{"compound": "Hg2AgPu5", "space_group": "I4/mcm", "method": "r2SCAN", "calculated energy gap [eV]": 0.00}
{"compound": "AlBe2LiO4", "space_group": "R3m", "method": "r2SCAN", "formation energy from the elements [eV atom⁻¹]": -2.95}
{"compound": "(10-14)-oriented AlMn3Th2 surface", "space_group": "R-3m", "method": "r2SCAN", "workfunction [eV]": 3.86}
{"compound": "Mo2SiO5", "space_group": "C2", "method": "r2SCAN", "formation energy from the elements [eV atom⁻¹]": -2.29}
{"compound": "SnGe2", "space_group": "P-1", "method": "r2SCAN", "mass density [g/cm³]": 5.47, "energy above the convex hull of competing phases [meV atom⁻¹]": 29, "E_coh [eV atom⁻¹]": 3.64, "N(EF) [per eV per atom]": 0.00}
{"compound": "HfNi3H", "space_group": "Pm-3m", "system": "(111) surface", "method": "r2SCAN", "workfunction [eV]": 4.50}
{"compound": "AlB2-type NbB2", "space_group": "P6/mmm", "system": "(11-22) surface", "method": "r2SCAN", "workfunction [eV]": 4.32, "measured": "NbB2 (P6/mmm): work function 4.07 eV (298 K)"}
{"compound": "ordered CuTe0.2S0.8", "space_group": "P-1", "method": "r²SCAN+rVV10", "mass density [g/cm³]": 5.29, "energy above the convex hull of competing phases [meV atom⁻¹]": 12, "E_coh [eV atom⁻¹]": 3.78, "N(EF) [per eV per atom]": 0.55}
{"compound": "Fe2BiAsO6", "space_group": "Cmc21", "method": "r²SCAN+U", "mass density [g/cm³]": 6.07, "energy above the convex hull of competing phases [meV atom⁻¹]": 82}
{"compound": "Nb2TiSrN5", "space_group": "P21/m", "method": "r2SCAN", "formation energy from the elements [eV atom⁻¹]": -1.38}
{"compound": "BiCuInSe4", "space_group": "C2/m", "method": "r²SCAN+rVV10", "volume [A^3/atom]": 26.5}
{"compound": "MnLa2SrO6", "space_group": "Cmcm", "method": "HSE06", "largest local moment [μB]": 2.58, "spontaneous magnetization [T]": 0.00, "energetic preference for ferromagnetism over the lowest-lying alternative ordering [meV per magnetic atom]": -47}